ordered MgTe₀.₂₅Se₀.₅S₀.₂₅(113) slab (P4̄m2) by r2SCAN+rVV10 => surface energy 0.7 J/m²
Mn₃Fe(100) slab (Immm) by r²SCAN => surface energy 1.8 J/m²
SrAg₄Ge₂(151) slab (Cmmm) by r²SCAN => surface energy 0.8 J/m²
IrPt4 (R-3m), (0001) surface by r²SCAN => surface energy 1.5 J/m²